Simulation summary

According to PBEsol, Sn3Te (P4/mmm, #123) has a density of states within about 0.4 eV of the Fermi level of 0.449 states/eV per atom. At the r²SCAN+rVV10 level, a (001)-oriented surface of Y3Te2S2 (C2/m, #12) (14.4 Å slab) shows a density of states within about 0.2 eV of the Fermi level of 0.259 states/eV per atom. According to PBEsol, a (010)-cut slab of Ni2SnSb (thickness t ≈ 10 Å (ordered-cell indices), Ge substitution at the outermost Sn sites) has a work function of 4.6 eV. According to B3LYP, WMoSe3Te (P-6m2) has a calculated widest gap near the Fermi level of 1.250 eV and a calculated gap between filled and empty levels of 1.250 eV. At the PBEsol level, FeIr6Pt (P4/mmm, #123) shows a density of states within about 0.4 eV of the Fermi level of 1.166 states/eV per atom, a spin polarisation near the Fermi level of 14.26 % and a largest spin moment on one atom of 2.034 μB. At the r2SCAN level, Nb6SnPb (Pm-3, #200) shows a volume of 19 Å³/atom. According to r2SCAN, V_Si^0 (3-fold site) in Sc3Si5 (P1, #1) (periodic cell with 32 atoms) has a mean outward shift of the defect site's first shell of neighbours of -0.190 Å and a largest shift of a host atom of 0.339 Å. At the HSE06 level, a (110)-oriented surface of RuPdGa2 (P4/mmm, #123) (4.3 Å slab) shows a work function of 4.8 eV. According to PBEsol, a (10-10)-oriented surface of Mg3Y3PtPd2 (P-62m, #189) (6.3 Å slab) has a work function of 3.2 eV. At the MACE-MPA-0 (machine-learned potential) level, Ni3Cu2Ga (Cmmm, #65) shows a formation energy of -0.2 eV/atom. At the r²SCAN+SOC level, Mo_Zr (8-fold site) in Mn5Si3-type Zr5Si3 (P6_3/mcm, #193) (on 1 of 20 sublattice sites) shows a density of states within about 0.4 eV of the Fermi level of 0.502 states/eV per atom. At the EAM (force field) level, Ni5Cu6 (C2/m, #12) (remark: without LO-TO splitting) shows a highest zone-center phonon frequency of 257 cm-1. According to vdW-DF3-opt2, TaMoS3Te (Pm, #6) has a density of states within about 0.4 eV of the Fermi level of 0.367 states/eV per atom. According to HSE06, the (10-11) surface of Cr2Pd2C (R-3m) (7.2 Å film) (remark: doubtful: it includes the strain energy of another functional's geometry) has a surface energy of 0.2 J/m2. According to r2SCAN, a (010)-oriented surface of PbSn5Se6 (C2/m, #12) (6.3 Å slab) has a surface energy of 0.5 J/m2. At the HSE06 level, Li_Nb in A15 Nb3Sn (Pm-3n, #223) (on 1 of 24 sublattice sites) shows a substitution energy of 0.5 eV. At the PET-OMat-S (machine-learned potential) level, a (101)-oriented surface of V3Cr2Ru (P4/mmm, #123) (11.0 Å slab) shows a surface energy of 3.1 J/m2. At the vdW-DF-cx level, a neutral In vacancy (site 1 of 3) in Y2Sc2In3N7 (R3m) (42-atom cell) (remark: doubtful: the moment doesn't fit the electron count, so bands are partly filled on this k-mesh) shows a net spin moment of the cell of 1.711 μB and a largest spin moment on one atom of 0.210 μB. At the HSE06 level, a (100)-oriented surface of Sc4Zr5 (I4/mmm, #139) (9.5 Å slab) shows a density of states within about 0.2 eV of the Fermi level of 0.975 states/eV per atom. At the r²SCAN+D3(BJ)-ATM+SOC level, PtCu6Zn (P4/mmm, #123) shows a density of states within about 0.4 eV of the Fermi level of 0.281 states/eV per atom. At the PET-OMAD-S (machine-learned potential) level, YPt3P (I4mm, #107) shows a volume of 17 Å³/atom. At the r²SCAN+rVV10 level, Mo3Se4Te2 (Cm, #8) shows a hole mass (harmonic mean over directions) of 1.073 m_e, a shear modulus (Hill average) of 30.72 GPa, a Young's modulus (Hill average) of 75.08 GPa and a Poisson's ratio (Hill average) of 0.222. At the r²SCAN+D3(BJ)-ATM+SOC level, a (11-20)-oriented surface of RbMgRhCl6 (P312, #149) (6.2 Å slab) (remark: doubtful: it includes the strain energy of another functional's geometry) shows a surface energy of 0.4 J/m2. According to r²SCAN+SOC, Cl_C in MAX-phase V2GaC (on 1 of 8 sublattice sites) (remark: doubtful: it includes the strain energy of another functional's geometry) has a substitution energy of 3.5 eV. According to TASK, CeNbO4 (I41/a) has a net magnetic moment of 0.2 μB/atom. At the r²SCAN+D3(BJ)-ATM level, V_Zr^0 in Sr2ZrTiO6 (C2/m, #12) (periodic cell with 40 atoms) (remark: doubtful: the moment doesn't fit the electron count, so bands are partly filled on this k-mesh) shows a calculated widest gap near the Fermi level of 2.352 eV and a calculated gap between filled and empty levels of 0.000 eV. At the PBEsol level, EuCu2Al (C2/m, #12) shows a lattice constant a of 7.322 Å, a lattice constant b of 4.228 Å, a lattice constant c of 5.475 Å, a density of 6.698 g/cm³, a mean distance to the nearest neighbour of 2.573 Å and a mean distance from Eu to its 14 nearest neighbours of 3.254 Å. At the HSE06 level, Sn_Ga (10-fold site) in MoGa5 (C2/c, #15) (on 1 of 30 sublattice sites) shows a density of states within about 0.4 eV of the Fermi level of 0.238 states/eV per atom. At the r2SCAN level, O substituting for N (site 4 of 4) in ZrTi2N3 (P-3m1) (1 in 24) shows a substitution energy of -1.5 eV. At the PBEsol level, Ta_W^0 in TaW2MoSi8 (C2/m, #12) (periodic cell with 36 atoms) shows a density of states within about 0.4 eV of the Fermi level of 0.224 states/eV per atom. At the HSE03 level, Zr2VC (P6_3/mmc, #194) shows a net magnetic moment of 0.4 μB/atom. At the r2SCAN level, BaTiRhP2 (I-4m2, #119) shows a density of states within about 0.2 eV of the Fermi level of 0.407 states/eV per atom.